With HSE06, we obtain for a V_O[0] center (site 1 of 3) in langasite-type Ba3Fe3Si2TaO14 (supercell size: 46 atoms) (remark: not the ground state) a calculated widest gap near the Fermi level of 1.962 eV, a calculated gap between filled and empty levels of 1.962 eV, a net spin moment of the cell of 30 μB and a largest spin moment on one atom of 3.999 μB.
With HSE06, we obtain for a Bi_Te center (site 5 of 6) in Cd5ZnTe6 in Pm, #6 (1/12 substitution) (remark: doubtful: the run may have ended in a false, metastable or unconverged electronic or spin state) a calculated widest gap near the Fermi level of 0.883 eV.